Calculations on K3Cd3OCl8 [P1] (far pair) with r2SCAN (remark: doubtful: it includes the strain energy of another functional's geometry) yield an interaction energy of the pair (negative for attraction) of 0.231 eV.
With MS0, we obtain for Pb6SnPTe6 [P1] (near configuration) (remark: doubtful: it includes the strain energy of another functional's geometry) an interaction energy of the pair (negative for attraction) of 0.076 eV.
Calculations on CaSb7Te6 [Pm] (near configuration) with r2SCAN (remark: doubtful) yield an interaction energy of the pair (negative for attraction) of 0.246 eV.
Calculations on Pt3BSi8P6 [P1] (near configuration) with HSE06 (remark: doubtful: it includes the strain energy of another functional's geometry) yield an interaction energy of the pair (negative for attraction) of -0.003 eV.
Calculations on Ir4NbSn7 [Amm2] (dopant pair: middle) with optPBE-vdW (remark: doubtful: it includes the strain energy of another functional's geometry) yield an interaction energy of the pair (negative for attraction) of 0.259 eV.
With TM, we obtain for Ni7SiAl8 [Cmmm] (dopant pair: middle) (remark: doubtful: it includes the strain energy of another functional's geometry) an interaction energy of the pair (negative for attraction) of 0.328 eV.
With HSE06, we obtain for ZnRu7Si8 [Cmmm] (dopant pair: middle) (remark: doubtful: it includes the strain energy of another functional's geometry) an interaction energy of the pair (negative for attraction) of -0.228 eV.
Calculations on Ni7AgB4 [Amm2] (far pair) with SCAN+rVV10 (remark: doubtful: it includes the strain energy of another functional's geometry) yield an interaction energy of the pair (negative for attraction) of -0.263 eV.
Calculations on As14Au2Te19 [P1] (near configuration) with MS1 (remark: doubtful: it includes the strain energy of another functional's geometry) yield an interaction energy of the pair (negative for attraction) of -0.810 eV.
Calculations on Sb12Se2Te21 [P1] (well-separated dopants) with LDA (remark: doubtful: it includes the strain energy of another functional's geometry) yield an interaction energy of the pair (negative for attraction) of -0.695 eV.
Calculations on Y21Se12Cl2 [P-1] (dopant pair: middle) with HSE06 (remark: doubtful: it includes the strain energy of another functional's geometry) yield an interaction energy of the pair (negative for attraction) of 0.107 eV.
With SevenNet-l3i5 (machine-learned potential), we obtain for Ga7Al7O12F2 [P-1] (near configuration) an interaction energy of the pair (negative for attraction) of 0.022 eV.
With rMS-RPBEl, we obtain for In5SnSe6 [Cm] (middle pair) (remark: doubtful: it includes the strain energy of another functional's geometry) an interaction energy of the pair (negative for attraction) of -0.109 eV.
Calculations on Sr4Sn2PO7 [Cm] (near configuration) with LDA (remark: doubtful: it includes the strain energy of another functional's geometry) yield an interaction energy of the pair (negative for attraction) of -3.833 eV.
Calculations on Ta4Ir4Al7Pb [C2/m] (well-separated dopants) with HSEsol (remark: doubtful: it includes the strain energy of another functional's geometry) yield an interaction energy of the pair (negative for attraction) of 0.009 eV.
Calculations on Ba2Sr2Ge2AsSe7 [P1] (close pair) with SevenNet-l3i5 (machine-learned potential) yield an interaction energy of the pair (negative for attraction) of -0.581 eV.
With HSE06, we obtain for Cu4Zn2Sn2CSe7 [P1] (near configuration) (remark: doubtful: it includes the strain energy of another functional's geometry) an interaction energy of the pair (negative for attraction) of -0.164 eV.
Calculations on Ca10InHg5 [Cmme] (far pair) with LDA (remark: doubtful: it includes the strain energy of another functional's geometry) yield an interaction energy of the pair (negative for attraction) of -0.013 eV.
Calculations on Sc3Ru3ZnGa8 [R3m] (near configuration) with r²SCAN+SOC (remark: doubtful: it includes the strain energy of another functional's geometry) yield an interaction energy of the pair (negative for attraction) of 0.058 eV.
Calculations on RuSi7Ge8 [P-4m2] (well-separated dopants) with MACE-MPA-0 (machine-learned potential) yield an interaction energy of the pair (negative for attraction) of -0.059 eV.
With HSE12s, we obtain for MgAl11N8As4 [Cm] (near configuration) (remark: doubtful: it includes the strain energy of another functional's geometry) an interaction energy of the pair (negative for attraction) of 1.063 eV.
Calculations on In3Si3PTe8 [P1] (dopant pair: middle) with r²SCAN+D3(BJ)-ATM (remark: doubtful: it includes the strain energy of another functional's geometry) yield an interaction energy of the pair (negative for attraction) of 0.086 eV.
With r²SCAN+rVV10, we obtain for Cr9Li2Si16 [C2] (middle pair) (remark: doubtful: it includes the strain energy of another functional's geometry) an interaction energy of the pair (negative for attraction) of 0.173 eV.
Calculations on Mg4NiB15 [P1] (well-separated dopants) with LDA (remark: doubtful: it includes the strain energy of another functional's geometry) yield an interaction energy of the pair (negative for attraction) of -1.084 eV.
With PBEsol, we obtain for Zn25Fe2Se27 [R3m] (well-separated dopants) (remark: doubtful: the cells may differ in a second way, such as a distortion that only some of them made, so their differences needn't come from the stated change) an interaction energy of the pair (negative for attraction) of -0.032 eV.
Calculations on Ti4TaW13 [P3m1] (near configuration) with vdW-DF-cx (remark: doubtful: it includes the strain energy of another functional's geometry) yield an interaction energy of the pair (negative for attraction) of 0.158 eV.
With HSE06, we obtain for Pt2Au4GaSn5 [P1] (near configuration) (remark: doubtful: it includes the strain energy of another functional's geometry) an interaction energy of the pair (negative for attraction) of -0.069 eV.
Calculations on Y6Pd3In22Sn2 [P2] (well-separated dopants) with r²SCAN+SOC (remark: doubtful: it includes the strain energy of another functional's geometry) yield an interaction energy of the pair (negative for attraction) of 0.282 eV.
With r2SCAN, we obtain for Au2SiSb5Se6 [P1] (near configuration) (remark: doubtful: it includes the strain energy of another functional's geometry) an interaction energy of the pair (negative for attraction) of -0.054 eV.
With HSE06, we obtain for In2Ta2CO7 [P1] (well-separated dopants) (remark: doubtful: the reference from which the result counts may be unsound) an interaction energy of the pair (negative for attraction) of -0.818 eV.
With BEEF-vdW, we obtain for Mg11AuZn2Ga2 [P1] (near configuration) (remark: doubtful: it includes the strain energy of another functional's geometry) an interaction energy of the pair (negative for attraction) of -0.145 eV.
Calculations on CaPb7Se8 [Fmm2] (near configuration) with revTPSS (remark: doubtful: it includes the strain energy of another functional's geometry) yield an interaction energy of the pair (negative for attraction) of -0.004 eV.